DFT results

Crystal & Symmetry & Case & Method & Remark & Isotropic ²⁹Si hyperfine coupling a [MHz] & Axial ²⁹Si hyperfine coupling b (A∥ = a + 2b) [MHz] \\
\hline
diamond cubic Si & Fd-3m & Au on Si's site, charge 0, spin 1/2, about C1 symmetry, nucleus: Si with 4 Si at 2.35 to 2.36 Å, 3.81 Å from the atom with the most spin & r2SCAN on HSE06 geometries & not the lowest state that a search found; the ground state is unsure; the isotropic part lacks core polarization & -23.8 & -4.59 \\